Simulation summary

Crystal & Case & Theory & Remark & Result \\
\hline
HCO adsorbed on Ir(111) precovered with 13.6 F per nm² & 1.03 nm² cell & RPBE//rev-vdW-DF2 & the same calculation in rev-vdW-DF2 missed its lab check on clean surfaces & formation energy (against CH4(g), H2O(g) and H2(g)) 1.74 eV; change in adsorption energy from the clean surface (positive if weaker) -0.05 eV \\
InGaZnO4 quenched into the amorphous state at 270 K ps⁻¹ & O atom (bonded to 2 In and 2 Zn at 1.92 to 2.21 Å), undefected host, quenched structure no. 3 & LAK on r2SCAN geometries & such values missed their lab check; a learned potential made the glass & quadrupole coupling C_Q of ¹⁷O 3.39 MHz \\
bare Ru(0001) & surface Ru atom (bonded to H and 9 Ru; level with the adsorbate-free surface's top heavy atom; one of 4 alike) beside reacted SiH2Cl2 (split into Cl2Si (on Ru) and 2 × H (on Ru)), coverage 0.99 per nm² & RPBE ΔSCF on r2SCAN+rVV10 geometries & its lab check passed, but had no case like this; other products may be lower & core-level Ru 3d5/2 binding energy (from the Fermi level, calibrated to one measured line) 279.69 eV; core-level Ru 3d5/2 binding-energy shift (relative to the substrate's own line) -0.31 eV \\
amorphous indium gallium oxide with an atomic In:Ga ratio of 1:1 & O vacancy (charge +1; the missing O was bonded to 3 In and 1 Ga; nearest metals In at 2.1 Å, In at 2.2 Å, In at 2.5 Å, Ga at 3.2 Å and Ga at 3.2 Å) & HSE06 & not checked against measurements; a learned potential made the glass & energy relative to the mean of the two neighbouring charge states (positive if this form is never stable) 0.98 eV \\
gaseous GeMe2(vinyl) & name: dimethyl(vinyl)germanium & ωB97M-V//ωB97X-D3(BJ) & - & Ge 4p share of the extra electron's orbital in the relaxed anion 55 %; Ge 4s share of the extra electron's orbital in the relaxed anion 19 %; C 2p share of the extra electron's orbital in the relaxed anion 15 %; H 1s share of the extra electron's orbital in the relaxed anion 6 %; root-mean-square radius of the extra electron's orbital in the relaxed anion 2.0 Å \\
MoO2 adsorbed on Si-terminated tetragonal MoSi2(112) & - & detailed balance with unit sticking on rev-vdW-DF2 & this method missed its lab check on binding energies & log10 of the desorption rate constant in s⁻¹ (200 °C) -45.2; log10 of the desorption rate constant in s⁻¹ (300 °C) -34.1; log10 of the desorption rate constant in s⁻¹ (400 °C) -26.4 \\
gas-phase reaction MoO2Br2 + Si(NH2)(OSiH3)3 → MoO2(NHSi(OSiH3)3)Br + HBr & second reactant: a molecular model of an amino group on oxide; surface modeled: silicon oxynitride & ωB97X-D3(BJ) & another of the model's groups binds in the highest saddle, which may lie too low & activation entropy at 298 K and 1 bar (from separated reactants, singlet path) -228.5 J/(mol K); zero-point contribution to the activation enthalpy (from separated reactants, singlet path) -5.7 kJ/mol \\
electron-impact cracking of ICl3 gas to ICl2⁺ + Cl + 2e⁻ & - & B2GP-PLYP-D3(BJ)//ωB97X-D3(BJ) & not checked against measurements & thermochemical threshold energy at 0 K 10.51 eV \\